DFT-r2SCAN gives Ca2Rh4SnGe3 [P-4m2] a lightness in the CIE L*a*b* color space of 79, an a* (CIELAB colour) of 4, a color parameter b* of 8 and a C* value in CIELAB color space of 9.
DFT-r2SCAN gives Ga2PdMgLa [Imm2] a lightness in the CIE L*a*b* color space of 79, an a* (CIELAB colour) of 2, a color parameter b* of 4 and a C* value in CIELAB color space of 4.
DFT-r2SCAN gives InAgMg5 [P4/mmm] a lightness in the CIE L*a*b* color space of 93, an a* (CIELAB colour) of 1, a color parameter b* of 0.00 and a C* value in CIELAB color space of 1.
DFT-r2SCAN gives Ir3SrSi2 [Imma] a lightness in the CIE L*a*b* color space of 70, an a* (CIELAB colour) of 5, a color parameter b* of -7 and a C* value in CIELAB color space of 9.
DFT-r2SCAN predicts that NbTi4C3N2 [R-3m] has a lightness in the CIE L*a*b* color space of 62, an a* (CIELAB colour) of 3, a color parameter b* of -4 and a C* value in CIELAB color space of 5.
DFT-r2SCAN predicts that Mg4BiSbN [Cmcm] has a lightness in the CIE L*a*b* color space of 59, an a* (CIELAB colour) of -4, a color parameter b* of -11 and a C* value in CIELAB color space of 11.
DFT-r2SCAN predicts that ZnIr3B2 [Pmma] has a lightness in the CIE L*a*b* color space of 73, an a* (CIELAB colour) of -1, a color parameter b* of 1 and a C* value in CIELAB color space of 1.
DFT-r2SCAN predicts that Zn2Pt2Ba3 [Immm] has a lightness in the CIE L*a*b* color space of 76, an a* (CIELAB colour) of -2, a color parameter b* of 8 and a C* value in CIELAB color space of 9.
DFT-r2SCAN predicts that Al2Au5Pd5 [C2/m] has a lightness in the CIE L*a*b* color space of 81, an a* (CIELAB colour) of 1, a color parameter b* of 6 and a C* value in CIELAB color space of 7.
DFT-r2SCAN gives Al3Pd4Y2 [Cmce] a lightness in the CIE L*a*b* color space of 78, an a* (CIELAB colour) of 1, a color parameter b* of 10 and a C* value in CIELAB color space of 10.
DFT-r2SCAN gives Zr2BS [P63/mmc] a lightness in the CIE L*a*b* color space of 69, an a* (CIELAB colour) of 5, a color parameter b* of 4 and a C* value in CIELAB color space of 6.
DFT-r2SCAN predicts that Sc3MoRu4 [R-3m] has a lightness in the CIE L*a*b* color space of 81, an a* (CIELAB colour) of 0.00, a color parameter b* of 2 and a C* value in CIELAB color space of 2.
DFT-r2SCAN predicts that Zn4Au2Ag3 [C2/m] has a lightness in the CIE L*a*b* color space of 90, an a* (CIELAB colour) of 10, a color parameter b* of 23 and a C* value in CIELAB color space of 25.
DFT-r2SCAN gives Au2CoZr6 [P-62m] a lightness in the CIE L*a*b* color space of 80, an a* (CIELAB colour) of 0.00, a color parameter b* of 3 and a C* value in CIELAB color space of 3.
DFT-r2SCAN gives LaPd2Pt [P4/mmm] a lightness in the CIE L*a*b* color space of 76, an a* (CIELAB colour) of 0.00, a color parameter b* of 1 and a C* value in CIELAB color space of 1.
DFT-r2SCAN predicts that MgMn2RuC [P4/mmm] has a lightness in the CIE L*a*b* color space of 74, an a* (CIELAB colour) of 1, a color parameter b* of 0.00 and a C* value in CIELAB color space of 1.
DFT-r2SCAN gives Al5WTi6 [Cmmm] a lightness in the CIE L*a*b* color space of 79, an a* (CIELAB colour) of 0.00, a color parameter b* of 2 and a C* value in CIELAB color space of 2.
DFT-r2SCAN gives PdNb2Zr2 [I4/mmm] a lightness in the CIE L*a*b* color space of 83, an a* (CIELAB colour) of 0.00, a color parameter b* of 3 and a C* value in CIELAB color space of 3.
DFT-r2SCAN predicts that Ga2ZnPd2Sc [P-3m1] has a lightness in the CIE L*a*b* color space of 79, an a* (CIELAB colour) of 9, a color parameter b* of 13 and a C* value in CIELAB color space of 16.
DFT-r2SCAN predicts that ZrTa2Nb6 [C2/m] has a lightness in the CIE L*a*b* color space of 77, an a* (CIELAB colour) of 4, a color parameter b* of 0.00 and a C* value in CIELAB color space of 4.
DFT-r2SCAN gives Heusler SnMnCu2 a lightness in the CIE L*a*b* color space of 80, an a* (CIELAB colour) of 2, a color parameter b* of 2 and a C* value in CIELAB color space of 3.
DFT-r2SCAN predicts that Mg2Ni [I4/mcm] has a lightness in the CIE L*a*b* color space of 79, an a* (CIELAB colour) of 7, a color parameter b* of -7 and a C* value in CIELAB color space of 10.
DFT-r2SCAN predicts that SrAgAu4 [F-43m] has a lightness in the CIE L*a*b* color space of 79, an a* (CIELAB colour) of 9, a color parameter b* of 0.00 and a C* value in CIELAB color space of 9.
DFT-r2SCAN predicts that AuRh3Zr4 [Imm2] has a lightness in the CIE L*a*b* color space of 78, an a* (CIELAB colour) of 0.00, a color parameter b* of 5 and a C* value in CIELAB color space of 5.
DFT-r2SCAN gives Ti5Nb5Ge6 [Amm2] a lightness in the CIE L*a*b* color space of 77, an a* (CIELAB colour) of 1, a color parameter b* of 3 and a C* value in CIELAB color space of 3.
DFT-r2SCAN predicts that Pt4Sc3Y [P4/mmm] has a lightness in the CIE L*a*b* color space of 77, an a* (CIELAB colour) of -5, a color parameter b* of 33 and a C* value in CIELAB color space of 33.
DFT-r2SCAN gives PtSc2Si2 [Immm] a lightness in the CIE L*a*b* color space of 73, an a* (CIELAB colour) of 1, a color parameter b* of 4 and a C* value in CIELAB color space of 4.
DFT-r2SCAN predicts that MoW4 [I4/m] has a lightness in the CIE L*a*b* color space of 80, an a* (CIELAB colour) of -2, a color parameter b* of 3 and a C* value in CIELAB color space of 3.
DFT-r2SCAN predicts that Sr2Pd4Ge3P [P-4m2] has a lightness in the CIE L*a*b* color space of 82, an a* (CIELAB colour) of -2, a color parameter b* of 20 and a C* value in CIELAB color space of 20.
DFT-r2SCAN gives Ga4AuSr2Ge3 [P-4m2] a lightness in the CIE L*a*b* color space of 82, an a* (CIELAB colour) of 2, a color parameter b* of 4 and a C* value in CIELAB color space of 4.
DFT-r2SCAN predicts that Au5HfMg4 [P4/mmm] has a lightness in the CIE L*a*b* color space of 90, an a* (CIELAB colour) of -1, a color parameter b* of 4 and a C* value in CIELAB color space of 4.
r²SCAN+U predicts that Co2O5P [I4_1/amd] has a lightness in the CIE L*a*b* color space of 32, an a* (CIELAB colour) of 14, a color parameter b* of 2 and a C* value in CIELAB color space of 14.